Within DFT-r2SCAN, Ta5Nb4Ir (P4/mmm) is found to have a Drude plasma frequency of 5.92 eV, a root mean square (RMS) electron velocity on the Fermi surface of 4.57 ×10⁵ m/s, a product of resistivity and mean free path of 7.06 ×10⁻¹⁶ Ω m², a minimum plasma energy ħω_p of 4.09 eV, a Drude plasma energy (maximum over directions) of 6.65 eV and a resistivity × MFP along the best axis of 5.65 ×10⁻¹⁶ Ω m².
Within r2SCAN+rVV10, C20H10La2O18 (P-1) is found to have an avg. Bader charge (La) of 2.34 e, an avg. Bader charge (H) of 0.43 e, an avg. Bader charge (C) of 0.69 e and an avg. Bader charge (O) of -1.27 e.